When the (10-13) face of trigonal BaMn2As2 in P-3m1 is calculated with r²SCAN, the surface energy is 0.92 J/m².
We ran r²SCAN on the (221) surface of Ta3Al in Pm-3n and found that its surface energy is 2.36 J/m².
We ran r²SCAN on the (1 1 4) face of tetragonal Hg4Te3S in P-4m2 and found that its surface energy is 0.14 J/m².
We ran r²SCAN on the (211) surface of ZnIn2SnP4 in I-42m and found that its surface energy is 0.83 J/m².